Simulation summary

Zn2GaAl3O8 (space group R-3m), neutral O interstitial, 28-atom cell; HSE06@PBE; computed largest Eg near the Fermi energy: 5.004 eV; computed energy gap between occupied and unoccupied states: 5.004 eV
Ge3Si3N8 (space group C2), neutral O interstitial, 28-atom cell, from the pure elements; LDA; E_form: 1.0 eV
trigonal TiPtSSe₃ (space group #156), neutral Se-site vacancy (site 3 of 3), pure-element reservoirs, 24-atom supercell; PBE+D3(BJ); E_form: 1.8 eV
wurtzite gallium mononitride (10-10) surface (space group #186), 8.3 Å thick; PBE0@PBE; computed energy gap: 3.6 eV; vs experiment: bulk GaN (P63mc): band gap 3.4 eV (bulk)
monoclinic Ta₃Nb₂ (001) surface (space group #12), 5.1 Å thick; PBEsol (remark: doubtful: it includes the strain energy of another functional's geometry); surface energy γ: 2.9 J m-2
orthorhombic Na₄ZnCdS₄ (001) surface (space group #23), 21.8 Å thick; r2SCAN; ionization potential: 5.0 eV
B₂S₂Te, neutral antisite B on the Te sublattice in a sheet, 35-atom simulation cell; PBE; geometric thickness (center to center of the outermost atoms): 6.566 Å; average outward displacement of the defect's nearest neighbors: -0.866 Å; maximum atomic displacement in the host lattice: 1.148 Å
rhombohedral BiSbTe₃ (space group #160), Ge-on-Sb substitution, substituted fraction x = 1/7; PBE+D3(BJ); substitution energy: 0.3 eV